Computed values

| formula | symmetry | method | result |
|---|---|---|---|
| Cr2SnTe5 | R-3m | r2SCAN+rVV10 | site magnetic moment (max.) 3.18 Bohr magnetons; magnetic polarization J 0.00 T; spin polarization ratio at the Fermi energy (absolute value) 0.00 %; ferromagnetic stabilization energy relative to the lowest competing magnetic order -13 meV per magnetic atom |
| RaSnWO6 | #149 | r²SCAN | density ρ 7.05 g cm⁻³; energy relative to competing phases 103 meV/atom; cohesive energy per atom 5.71 eV per atom |